When TaCa35N12Te18 (space group P1) is calculated with r²SCAN+rVV10, the cell volume per atom is 24.6 Å^3/atom.